A Zn atom (neighbours O at 1.85, 1.89 and 1.93 Å; nearest metal Ga at 3.00 Å; 3.32 Å from the defect) at an O vacancy (charge +2; the missing O was bonded to 1 Ga and 2 Zn; nearest metals Zn at 1.9 Å, Ga at 2.1 Å, Zn at 2.6 Å, Zn at 2.8 Å and Zn at 3.3 Å) in InGaZnO<sub>4</sub> (amorphous) was studied in r²SCAN (remark: not checked against measurements; a learned potential made the glass; without the cell's charged background, about 0.2 eV higher per unit of positive charge; with the core hole its sign may differ), where its ΔE<sub>B</sub>(Zn 1s, initial state) with respect to the pristine-film Zn average equals 0.49 eV and its defect-induced initial-state shift in the Zn 1s binding energy of the same atom equals 0.88 eV.